Simulation summary

one helium atom introduced into the amorphous Ta36Si14N50 structure, in one cell, at the highest saddle of the easiest endless path, with nearby atoms Si 1.85, N 1.93, N 2.03, Si 2.11, Ta 2.63, Ta 2.69 Å away, without zero-point energy by PBEsol on rescaled r2SCAN geometries (remark: not checked against measurements; the glass itself settled at a site, which makes this unsure; a most stable site has a host atom moved to another place, and a lower one may have been missed; for H in metallic glasses such barriers are mostly above the measured ones; a learned potential made the glass) -> activation energy for diffusion Qd 1.75 eV
an extra C atom in amorphous Ta2N, mean over cells, without zero-point energy by RPBE on rescaled r2SCAN geometries (remark: not checked against measurements; a most stable site has a host atom moved to another place, and a lower one may have been missed; an unconverged hop may be higher; for H in metallic glasses such barriers are mostly above the measured ones; a learned potential made the glass) -> activation energy for diffusion Qd 2.51 eV
one hydrogen atom introduced into the amorphous TaC structure, mean of the supercells, without zero-point correction by PBEsol on rescaled r2SCAN geometries (remark: not checked against measurements; the glass itself settled at a site, which makes this unsure; for H in metallic glasses such barriers are mostly above the measured ones; a learned potential made the glass) -> activation energy for diffusion Qd 1.42 eV